Cs2 Hg1 I4 [#11] by GGA-PBE -> formation energy per atom -1.06 eV per atom
Pd1 S1 Te1 [#7] by r²SCAN -> formation energy per atom -0.30 eV per atom
F3 Fe1 N1 [#123] by r2SCAN+U -> formation energy per atom -1.97 eV per atom
S2 Sr3 Te1 [#194] by r²SCAN -> formation energy per atom -2.27 eV per atom